Calculated properties

Task: estimate the r2SCAN+rVV10 result for C$_{16}$H$_{7}$CuN$_{9}$ (P$\bar{1}$).
Answer: C11 24.8 GPa, C12 7.5 GPa, C13 15.9 GPa, C22 16.3 GPa, C23 14.6 GPa and C33 38.5 GPa

Task: estimate the r2SCAN+rVV10 result for La$_{6}$BiTe$_{5}$ (C2/m).
Answer: C44 50.4 GPa, C55 49.8 GPa, C66 31.1 GPa, C15 -26.6 GPa, C25 26.9 GPa and C35 -0.1 GPa

Task: estimate the r²SCAN result for Y$_{2}$Pd$_{3}$Si$_{2}$ (C2/m).
Answer: C44 65.3 GPa, C55 38.3 GPa, C66 63.0 GPa, C15 -2.6 GPa, C25 -12.1 GPa and C35 14.2 GPa

Task: estimate the r²SCAN result for Ti$_{5}$B$_{6}$ (Cmmm).
Answer: C44 211 GPa, C55 247 GPa and C66 220 GPa